First-principles data

Rh2AlGaGe (space group Cm) was studied in RPA@r2SCAN, where its ΔE_mix vs. P-3m1 Rh₂Ga₂Ge and P-3m1 Rh₂Al₂Ge equals -3.707 meV/atom.